Compound; Symmetry; Case; Theory; Remark; Maximum zone-center phonon frequency (no LO-TO splitting) [cm^-1]
L12 TaRh₃; #221; under uniaxial strain of -2.4% in the [001] direction; PBEsol; without LO-TO splitting; 238
TaNiGa; F-43m; -2% biaxial strain in the (001) plane; r2SCAN; without LO-TO splitting; 287